- monoclinic CNTa4 (C2/m), isolated Pd impurity: r2SCAN meta-GGA heat of solution of Pd on Ta's site 1.17 eV, heat of solution of Pd on Ta's site at saturation 1.68 eV, change of volume by one atom of Pd on Ta's site 0.6 Å³